First-principles data

compound, case, functional, remark, thermochemical onset at 0 K [eV]
reaction NiCl₂(NH₃)(g) + e⁻ → NiCl₂⁻(g) + NH₃(g), -, CCSD(T)//ωB97X-D3(BJ), not checked against measurements, -1.81
the gas-phase dissociative ionization e⁻ + GaF3(C2H4) → GaF3 + C2H4⁺ + 2 e⁻, -, PBE0-D3(BJ)//ωB97X-D3(BJ), not checked against measurements, 10.93
the gas-phase dissociative electron attachment e⁻ + AlH2(OSiH3) → AlH2⁻ + SiH3O, -, ωB97M-V//ωB97X-D3(BJ), not checked against measurements, 4.74
O⁻ + Nb(OH)₂⁺ ion-pair channel of gas-phase NbO(OH)₂ under electron impact, -, PBE0-D3(BJ)//ωB97X-D3(BJ), not checked against measurements, 12.80
"process e⁻ + RhCl(NH₂) → RhCl + NH₂⁻ (dissociative attachment, gas phase)", -, ωB97M-V//ωB97X-D3(BJ), not checked against measurements; a ground state's spin is unsure, 1.70
gas-phase dissociative ionization e⁻ + GaMe3(NHMe2) → GaMe3 + HNMe2⁺ + 2 e⁻, -, r2SCAN-D4//ωB97X-D3(BJ), not checked against measurements, 8.82
"gas-phase electron–CoO(OH) collision process yielding the Co(OH)⁺ fragment ion, a neutral O atom and 2 free electrons", -, B2GP-PLYP-D3(BJ)//ωB97X-D3(BJ), not checked against measurements, 12.60
gas-phase ion-pair formation e⁻ + Si(nPr)(OMe)3 → Si(nPr)(OMe)2⁺ + OCH3⁻ + e⁻, -, B2GP-PLYP-D3(BJ)//ωB97X-D3(BJ), not checked against measurements, 9.43
the gas-phase dissociative electron attachment e⁻ + furan → C4H3O⁻ (SMILES [c]1ccoc1) + H, -, ωB97M-V//ωB97X-D3(BJ), not checked against measurements, 3.50
process NiOCl(g) + e⁻ → NiCl(g) + O⁺(g) + 2e⁻, -, ωB97M-V//ωB97X-D3(BJ), not checked against measurements; an electronic state is unsure, 17.02
gas-phase dissociative ionization e⁻ + InCl2(Me-amd) → InCl2 + Me-amd⁺ (rearranged) + 2 e⁻, "Me-amd: N,N'-dimethylacetamidinato", B2GP-PLYP-D3(BJ)//ωB97X-D3(BJ), not checked against measurements, 11.76
process HCO(g) + e⁻ → CO(g) + H⁺(g) + 2e⁻, -, CCSD(T)//ωB97X-D3(BJ), not checked against measurements, 14.19